Computed values

According to HSE06 on r²SCAN geometries, a Zn atom (bonded to 4 O; 3.41 Å from the defect) at an O vacancy holding two H (charge 0; as two H on metals; the missing O was bonded to 1 In and 3 Zn; nearest metals Zn at 1.8 Å, In at 1.8 Å, Zn at 2.2 Å, Zn at 2.7 Å and In at 3.2 Å) in amorphous ternary oxide containing indium and zinc in a mole ratio of 1 to 2 (remark: such values missed their lab check; a learned potential made the glass) has a ⁶⁷Zn NMR quadrupolar coupling parameter C_Q of 15.7 MHz.